At the r²SCAN+rVV10 shifted to the HSE06 gap level, C$_9$H$_{15}$GdO$_{12}$ (Cc) shows a direct absorption edge (α = 1 μm⁻¹) of 4.60 eV, a theoretical blueshift of the absorption onset from the bandgap of 0.40 eV, a direct absorption edge (α = 10 μm⁻¹) of 4.73 eV, a linear absorption coefficient (direct transitions, 589 nm) of 0.00 per μm and an ideal PCE at 0.5 μm absorber thickness (direct transitions only) of 0.0 %.
According to r²SCAN+rVV10 shifted to the HSE06 gap, C$_6$H$_{16}$BrN (P2$_1$) has a direct absorption edge (α = 1 μm⁻¹) of 6.56 eV, a theoretical blueshift of the absorption onset from the bandgap of 0.07 eV, a direct absorption edge (α = 10 μm⁻¹) of 6.89 eV, a linear absorption coefficient (direct transitions, 589 nm) of 0.00 per μm and an ideal PCE at 0.5 μm absorber thickness (direct transitions only) of 0.0 %.
According to r²SCAN shifted to the HSE06 gap, K3 Na1 O8 Se2 (C2/c) has a direct absorption edge (α = 1 μm⁻¹) of 6.77 eV, a theoretical blueshift of the absorption onset from the bandgap of 0.81 eV, a direct absorption edge (α = 10 μm⁻¹) of 7.09 eV, a linear absorption coefficient (direct transitions, 589 nm) of 0.00 per μm and an ideal PCE at 0.5 μm absorber thickness (direct transitions only) of 0.0 %.
At the r²SCAN+rVV10 shifted to the HSE06 gap level, Cd2 Cl6 Mg1 (C2/m) shows a direct absorption edge (α = 1 μm⁻¹) of 5.45 eV, a theoretical blueshift of the absorption onset from the bandgap of 0.25 eV, a direct absorption edge (α = 10 μm⁻¹) of 6.11 eV, a linear absorption coefficient (direct transitions, 589 nm) of 0.00 per μm and an ideal PCE at 0.5 μm absorber thickness (direct transitions only) of 0.0 %.
At the r²SCAN shifted to the HSE06 gap level, C2 Ga1 K1 O6 (R$\bar{3}$) shows a direct absorption edge (α = 1 μm⁻¹) of 6.66 eV, a theoretical blueshift of the absorption onset from the bandgap of 0.75 eV, a direct absorption edge (α = 10 μm⁻¹) of 6.95 eV, a linear absorption coefficient (direct transitions, 589 nm) of 0.00 per μm and an ideal PCE at 0.5 μm absorber thickness (direct transitions only) of 0.0 %.
At the r²SCAN+rVV10 shifted to the HSE06 gap level, CH$_3$LaO$_7$S (P4$_3$) shows a direct absorption edge (α = 1 μm⁻¹) of 6.69 eV, a theoretical blueshift of the absorption onset from the bandgap of 0.19 eV, a direct absorption edge (α = 10 μm⁻¹) of 7.07 eV, a linear absorption coefficient (direct transitions, 589 nm) of 0.00 per μm and an ideal PCE at 0.5 μm absorber thickness (direct transitions only) of 0.0 %.
At the r²SCAN+rVV10 shifted to the HSE06 gap level, C$_{20}$H$_{24}$ (R$\bar{3}$) shows a direct absorption edge (α = 1 μm⁻¹) of 5.40 eV, a theoretical blueshift of the absorption onset from the bandgap of 0.02 eV, a direct absorption edge (α = 10 μm⁻¹) of 5.55 eV, a linear absorption coefficient (direct transitions, 589 nm) of 0.00 per μm and an ideal PCE at 0.5 μm absorber thickness (direct transitions only) of 0.0 %.
At the r²SCAN shifted to the HSE06 gap level, Rb4CuSi2O7 (P-1) shows a direct absorption edge (α = 1 μm⁻¹) of 3.83 eV, a theoretical blueshift of the absorption onset from the bandgap of 0.02 eV, a direct absorption edge (α = 10 μm⁻¹) of 5.12 eV, a linear absorption coefficient (direct transitions, 589 nm) of 0.00 per μm and an ideal PCE at 0.5 μm absorber thickness (direct transitions only) of 0.1 %.
According to r²SCAN shifted to the HSE06 gap, Er3CuSiS7 (P63) (remark: 4f levels left out) has a direct absorption edge (α = 1 μm⁻¹) of 3.32 eV, a theoretical blueshift of the absorption onset from the bandgap of 0.48 eV, a direct absorption edge (α = 10 μm⁻¹) of 3.86 eV, a linear absorption coefficient (direct transitions, 589 nm) of 0.00 per μm and an ideal PCE at 0.5 μm absorber thickness (direct transitions only) of 2.0 %.
At the r²SCAN+U shifted to the HSE06 gap level, F4 Ni1 Zn1 (P$\bar{1}$) shows a direct absorption edge (α = 1 μm⁻¹) of 5.73 eV, a theoretical blueshift of the absorption onset from the bandgap of 0.28 eV, a direct absorption edge (α = 10 μm⁻¹) of 6.90 eV, a linear absorption coefficient (direct transitions, 589 nm) of 0.00 per μm and an ideal PCE at 0.5 μm absorber thickness (direct transitions only) of 0.0 %.
At the r²SCAN shifted to the HSE06 gap level, Eu1 O8 Rb1 S2 (C2/c) shows a direct absorption edge (α = 1 μm⁻¹) of 2.93 eV, a theoretical blueshift of the absorption onset from the bandgap of 0.05 eV, a direct absorption edge (α = 10 μm⁻¹) of 3.05 eV, a linear absorption coefficient (direct transitions, 589 nm) of 0.00 per μm and an ideal PCE at 0.5 μm absorber thickness (direct transitions only) of 5.3 %.
At the r²SCAN+rVV10 shifted to the HSE06 gap level, C$_{24}$H$_{24}$Cl$_6$Cu$_2$N$_4$O$_8$ (P$\bar{1}$) shows a direct absorption edge (α = 1 μm⁻¹) of 4.30 eV, a theoretical blueshift of the absorption onset from the bandgap of 0.49 eV, a direct absorption edge (α = 10 μm⁻¹) of 4.97 eV, a linear absorption coefficient (direct transitions, 589 nm) of 0.00 per μm and an ideal PCE at 0.5 μm absorber thickness (direct transitions only) of 0.0 %.
According to r²SCAN+U+rVV10 shifted to the HSE06 gap, Br3 F1 Mn1 Tl2 (Immm) has a direct absorption edge (α = 1 μm⁻¹) of 3.17 eV, a theoretical blueshift of the absorption onset from the bandgap of 0.40 eV, a direct absorption edge (α = 10 μm⁻¹) of 4.20 eV, a linear absorption coefficient (direct transitions, 589 nm) of 0.00 per μm and an ideal PCE at 0.5 μm absorber thickness (direct transitions only) of 2.7 %.
According to r²SCAN shifted to the HSE06 gap, Ba1 Cd2 F6 (P$\bar{3}$1m) has a direct absorption edge (α = 1 μm⁻¹) of 6.97 eV, a theoretical blueshift of the absorption onset from the bandgap of 0.73 eV, a direct absorption edge (α = 10 μm⁻¹) of 7.55 eV, a linear absorption coefficient (direct transitions, 589 nm) of 0.00 per μm and an ideal PCE at 0.5 μm absorber thickness (direct transitions only) of 0.0 %.
At the r²SCAN shifted to the HSE06 gap level, rutile MgF$_2$ shows a direct absorption edge (α = 1 μm⁻¹) of 9.79 eV, a theoretical blueshift of the absorption onset from the bandgap of 0.32 eV, a direct absorption edge (α = 10 μm⁻¹) of 10.28 eV, a linear absorption coefficient (direct transitions, 589 nm) of 0.00 per μm and an ideal PCE at 0.5 μm absorber thickness (direct transitions only) of 0.0 %.
At the r²SCAN+U shifted to the HSE06 gap level, Cr1 O7 P2 Zn1 (P$\bar{1}$) shows a direct absorption edge (α = 1 μm⁻¹) of 4.86 eV, a theoretical blueshift of the absorption onset from the bandgap of 0.58 eV, a direct absorption edge (α = 10 μm⁻¹) of 7.83 eV, a linear absorption coefficient (direct transitions, 589 nm) of 0.00 per μm and an ideal PCE at 0.5 μm absorber thickness (direct transitions only) of 0.0 %.